First-principles data

a regular O atom near the interface of amorphous HfO2 on amorphous In2O3, 2.0 Å into the amorphous HfO2 from interface 1, total charge +1, reaction: O-H → H on another O, sought towards the channel's middle
functional: r2SCAN + harmonic transition-state theory
remark: one path at one site in one model; only H's modes are counted; no tunnelling; not checked against measurements
KIE (kH/kD) of the forward reaction at 125 °C: 3.6
KIE (kH/kD) of the forward reaction at 400 °C: 2.3
reverse-rate isotope ratio, H over D, at T = 125 °C: 3.3
reverse-rate isotope ratio, H over D, at T = 400 °C: 2.3

displacement of H₂O from [Cr(H₂O)₆]³⁺ by C₂H₃N₃ to form [Cr(C₂H₃N₃)(H₂O)₅]³⁺ in aqueous solution, ligand, in any protonation state: 1,2,4-triazole
functional: r2SCAN-D4/SMD//B3LYP-D4 with no outer waters
remark: the same calculation in ωB97M-V/SMD missed its lab check; the method's mean absolute error on like measurements is 8.8 log units
binding constant expressed as log10 K at 25 °C: 2.9

surface reaction Al(CH₃)₃* + RuCl₄* ⟶ Al(CH₃)₃Cl* + RuCl₃* on the Al-terminated RuAl(100) slab
functional: r2SCAN+rVV10//rev-vdW-DF2
remark: this method puts whole depositions too far uphill; an adsorbate has partly split; a bond is so stretched that an adsorbate may be little more than its pieces
surface reaction energy ΔE, each adsorbate in its own cell: 0.04 eV

aqueous-phase reaction of OH⁻ with Si(OSiH₃)₃-Cl (a cluster representing SiO₂ with residual chlorine) that breaks the Si–Cl bond, extra explicit H2O: 3, etchant: 1 mol/L, pathway: direct, no adduct
functional: LC-ωPBE-D3(BJ)/SMD//B3LYP-D4
remark: this method missed its lab check; the change with temperature is unreliable
log10 of the pseudo-first-order Eyring rate constant per bond in s⁻¹ at 80 °C and 1 mol/L etchant: 3.2